LDA predicts that the (100) surface plane of NaCdPS₄ [I4̄, no. 82] (12.8 Å film) has a calculated energy gap of 2.4 eV.
HSE06 gives the (110) surface of CuInSn [F-43m] (13.4 Å film) a calculated energy gap of 0.0 eV.
vdW-DF3-opt1 predicts that a (110) film of Sc-Ni-Al compound Sc₂NiAl (about 9 Å thick) has a calculated energy gap of 0.0 eV.
HISS gives the (112̄0) surface plane of cesium thallium zinc antimonide CsTlZn₂Sb₂ [P3̄m1, no. 164] (4.5 Å film) a calculated energy gap of 1.5 eV.